Simulation summary

Calculations on the Ti impurity in a Σ3 [1-10](112) symmetric tilt boundary of FCC Cu (substitutional at Cu site, 6.39 solute atoms/nm²) with r2SCAN (remark: the solute changed the boundary's structure) yield a shortest Ti-Cu contact of 2.49 angstrom, a shortest Ti-Ti contact of 2.53 angstrom, a net Bader charge of the Ti solute atom of 1.12 e and a normal expansion relative to the clean grain boundary of 0.23 angstrom.